Simulation summary

InAuO in P-42m, at a pressure of 2 GPa
functional: DFT (PBEsol)
change in volume: -2.719 %

PbGeTi2O6 in P4/mmm, at a pressure of 5 GPa
functional: DFT (PBEsol)
change in volume: -2.428 %